DFT results

formula & method & remark & result & experiment \\
\hline
aluminum antimonide (110) covered by hafnium carbide & r2SCAN with HSE06 band edges & this method failed a lab check: a barrier's change between two contacts on one III–V crystal; this method failed a lab check: a barrier's change between two nitrides or other such compounds on Si or Ge & electron barrier 0.723 eV; hole barrier 0.848 eV & - \\
I4/mmm In(101) on Fm-3m Li2S(111) & r2SCAN+rVV10 with HSE06 band edges & this method failed a lab check: a barrier's change between two metals on one substrate & electron barrier 2.05 eV; hole barrier 2.28 eV & - \\
Fm$\bar{3}$m lithium telluride (110) contacted by P4$_2$/mnm iridium oxide (100), coincidence cell 2 & r2SCAN+rVV10 with HSE06 band edges & this method failed a lab check: a barrier's change between two metals on one substrate & electron barrier 2.26 eV; hole barrier 0.663 eV & - \\
P6$_3$/mmc molybdenum ditelluride (0001) contacted by Fm$\bar{3}$m platinum(111) & r2SCAN+rVV10 with HSE06 band edges & this method failed a lab check: a barrier's change between two metals on one substrate & electron barrier 0.536 eV; hole barrier 0.672 eV & Pt on MoTe2: Schottky barrier for holes = 40 meV (few-layer flake, back-gated transistor contact, thermionic emission) \\
Fm$\bar{3}$m calcium sulfide (100) contacted by P6$_3$/mmc manganese antimonide (10$\bar{1}$0) & r2SCAN+rVV10 with HSE06 band edges & this method failed a lab check: a barrier's change between two metals on one substrate & electron barrier 1.80 eV; hole barrier 1.60 eV & - \\
indium phosphide (110) covered by europium & r2SCAN with HSE06 band edges & this method failed a lab check: a barrier's change between two contacts on one III–V crystal; this method failed a lab check: a barrier's change between two nitrides or other such compounds on Si or Ge & electron barrier 0.309 eV; hole barrier 1.03 eV & - \\
cadmium selenide (0001) covered by titanium disilicide & r2SCAN with HSE06 band edges & this method failed a lab check: a barrier's change between two contacts on one III–V crystal; this method failed a lab check: a barrier's change between two nitrides or other such compounds on Si or Ge & electron barrier -0.182 eV; hole barrier 1.60 eV & - \\
I4$_1$/amd zirconium silicate (100) contacted by P4$_2$/mnm ruthenium dioxide (100), coincidence cell 3 & r2SCAN+rVV10 with HSE06 band edges & this method failed a lab check: a barrier's change between two metals on one substrate & electron barrier 3.13 eV; hole barrier 3.36 eV & - \\
Fd$\bar{3}$m germanium(111) contacted by Fm$\bar{3}$m yttrium dihydride (111) & r2SCAN+rVV10 with HSE06 band edges & this method failed a lab check: a barrier's change between two metals on one substrate & electron barrier 0.735 eV; hole barrier -0.0642 eV & - \\
1L-MoSe$_2$/aluminum(111) & r2SCAN+rVV10 with HSE06 band edges & this method failed a lab check: a barrier's change between two contacts, against spectra & electron barrier 0.492 eV; hole barrier 1.31 eV & - \\
F$\bar{4}$3m gallium antimonide (110) contacted by Fm$\bar{3}$m scandium monosulfide (100) & r2SCAN+rVV10 with HSE06 band edges & this method failed a lab check: a barrier's change between two metals on one substrate & electron barrier 0.821 eV; hole barrier -0.207 eV & - \\
F$\bar{4}$3m boron arsenide (110) contacted by Im$\bar{3}$m iron(110) & r2SCAN+rVV10 with HSE06 band edges & this method failed a lab check: a barrier's change between two metals on one substrate & electron barrier 1.12 eV; hole barrier 0.636 eV & - \\
In$_2$AsP(110) covered by indium & r2SCAN with HSE06 band edges & this method failed a lab check: a barrier's change between two contacts on one III–V crystal; this method failed a lab check: a barrier's change between two nitrides or other such compounds on Si or Ge & electron barrier 0.103 eV; hole barrier 0.648 eV & - \\
Pbam Ru5Si3(100) on P63mc AlN(10-10) & r2SCAN+rVV10 with HSE06 band edges & this method failed a lab check: a barrier's change between two metals on one substrate & electron barrier 3.15 eV; hole barrier 2.49 eV & - \\
P63/mmc Hf(0001) on I41/amd TiO2(112) & r2SCAN+rVV10 with HSE06 band edges & this method failed a lab check: a barrier's change between two metals on one substrate & electron barrier 0.162 eV; hole barrier 3.43 eV & - \\
P6422 TaSi2(10-11) on R-3c GaF3(11-20), fit 3 & r2SCAN+rVV10 with HSE06 band edges & this method failed a lab check: a barrier's change between two metals on one substrate & electron barrier 1.65 eV; hole barrier 6.11 eV & - \\
I41/amd Mo2N(101) on P63mc GaN(11-20) & r2SCAN+rVV10 with HSE06 band edges & this method failed a lab check: a barrier's change between two metals on one substrate & electron barrier 1.03 eV; hole barrier 2.17 eV & - \\
R3c Ag$_3$AsSe$_3$(11$\bar{2}$0) contacted by I4/mmm indium(101) & r2SCAN+rVV10 with HSE06 band edges & this method failed a lab check: a barrier's change between two metals on one substrate & electron barrier 1.12 eV; hole barrier 0.231 eV & - \\
monolayer MoSe2 on Pb(111) & r2SCAN+rVV10 with HSE06 band edges & this method failed a lab check: a barrier's change between two contacts, against spectra & electron barrier 0.452 eV; hole barrier 1.35 eV & - \\
Fm-3m Pt(110) on Fd-3m La2Zr2O7(110) & r2SCAN+rVV10 with HSE06 band edges & this method failed a lab check: a barrier's change between two metals on one substrate & electron barrier 2.43 eV; hole barrier 3.12 eV & - \\
F$\bar{4}$3m beryllium selenide (110) contacted by Fm$\bar{3}$m yttrium dihydride (110) & r2SCAN+rVV10 with HSE06 band edges & this method failed a lab check: a barrier's change between two metals on one substrate & electron barrier 0.940 eV; hole barrier 2.40 eV & - \\
Fm$\bar{3}$m barium fluoride (111) contacted by Im$\bar{3}$m molybdenum(111) & r2SCAN+rVV10 with HSE06 band edges & this method failed a lab check: a barrier's change between two metals on one substrate & electron barrier 2.40 eV; hole barrier 6.44 eV & - \\
F$\bar{4}$3m boron arsenide (111)A contacted by P6$_3$/mmc zirconium(0001), coincidence cell 3 & r2SCAN+rVV10 with HSE06 band edges & this method failed a lab check: a barrier's change between two metals on one substrate & electron barrier 0.833 eV; hole barrier 0.921 eV & - \\
SiGe(110) covered by Lu$_3$Si$_5$ & r2SCAN with HSE06 band edges & - & electron barrier 0.803 eV; hole barrier 0.231 eV & - \\
InGaAs$_2$(110) covered by vanadium nitride & r2SCAN with HSE06 band edges & this method failed a lab check: a barrier's change between two contacts on one III–V crystal; this method failed a lab check: a barrier's change between two nitrides or other such compounds on Si or Ge & electron barrier -0.0216 eV; hole barrier 0.541 eV & - \\
a-Si$_{0.7}$Al$_{0.3}$O$_{1.85}$ on a gallium nitride substrate & r2SCAN with hybrid band edges & a learned potential made the glass; this method failed a lab check: barrier for electrons & electron barrier 4.00 eV & - \\
C2/m NbSb2(001) on Pmc21 AlGaN2(010) [wurtzite (10-10)], fit 2 & r2SCAN+rVV10 with HSE06 band edges & this method failed a lab check: a barrier's change between two metals on one substrate & electron barrier 1.60 eV; hole barrier 2.79 eV & - \\
Fd-3m ScNi2(110) on Pbam PbZrO3(100) & r2SCAN+rVV10 with HSE06 band edges & this method failed a lab check: a barrier's change between two metals on one substrate & electron barrier 0.225 eV; hole barrier 3.31 eV & - \\
Fm-3m Au(110) on R-3m BaGeF6(11-20) & r2SCAN+rVV10 with HSE06 band edges & this method failed a lab check: a barrier's change between two metals on one substrate & electron barrier 2.67 eV; hole barrier 5.89 eV & - \\
1L-WSe$_2$/zirconium nitride (100) & r2SCAN+rVV10 with HSE06 band edges & this method failed a lab check: a barrier's change between two contacts, against spectra & electron barrier 0.238 eV; hole barrier 1.51 eV & - \\
1L-Sb$_2$Te$_3$/platinum(111) & r2SCAN+rVV10 with HSE06 band edges & this method failed a lab check: a barrier's change between two contacts, against spectra & electron barrier 0.0172 eV; hole barrier 0.717 eV & - \\
AuGa2 on BP(110) & r2SCAN with HSE06 band edges & this method failed a lab check: a barrier's change between two contacts on one III–V crystal; this method failed a lab check: a barrier's change between two nitrides or other such compounds on Si or Ge & electron barrier 1.49 eV; hole barrier 0.459 eV & - \\